DFT results

| Formula | Symmetry | Case | Functional | Result |
|---|---|---|---|---|
| tetragonal RhPtPd6 | P4/mmm, no. 123 | neutral Pd-site vacancy (next to 8 Pd and 4 Pt), simulation box of 32 atoms | TM | D(E) averaged from about 0.4 eV below to about 0.4 eV above EF 1.662 states/eV per atom |
| SrZrO3 | Pnma | Pb substituting for Zr, 1 in 8 | HSE | calculated widest band gap in the vicinity of the Fermi level 4.412 eV; calculated highest occupied to lowest unoccupied eigenvalue gap 4.412 eV |